DFT results

| formula | space group | case | theory | remark | result |
|---|---|---|---|---|---|
| Σ3 (111)[1-10] symmetric tilt grain boundary in diamond-cubic Si | - | - | DFT-r2SCAN | - | r_min(Si–Si) 2.36 Å |
| Si substituting for Ti at the (011) twin boundary in C54 TiSi2 | - | 0.88 solute atoms per nm², with a the shortest axis and c the longest | DFT-r2SCAN | - | min. Si-Si interatomic distance, d_min 2.43 Å; shortest Si-Ti contact 2.74 Å; Si solute Bader net charge -0.11 e; additional expansion perpendicular to the boundary plane vs. the clean boundary 0.02 Å |
| Mo1 Si2 | I4/mmm | C11b crystal stretched along [100] under a constant background P = −2 GPa, stress and strain given as increments from the hydrostatic state, all other stress increments relaxed to zero | DFT-r2SCAN | past the first instability in r2SCAN | smallest silicon–silicon separation at maximum stress between atoms that were neighbours at zero strain 2.51 Å; longest Si–Si bond length at peak stress (bonds as defined in the unstrained crystal) 2.78 Å; smallest molybdenum–silicon separation at maximum stress between atoms that were neighbours at zero strain 2.6 Å; largest separation of initially neighbouring molybdenum and silicon atoms at the highest stress reached 2.74 Å |
| the (212) twin boundary in C11b WSi2 | - | - | DFT-r2SCAN | - | min. Si-Si interatomic distance, d_min 2.35 Å; shortest Si-W contact 2.45 Å; min. W-W interatomic distance, d_min 2.75 Å |